We ran SCAN on BGaP2 (P3m1) (+2% axial strain in the [0001] direction) and found that its strain-induced change in total energy is 5.818 meV atom⁻¹ and its σ (uniaxial, tension positive) is 5.926 GPa.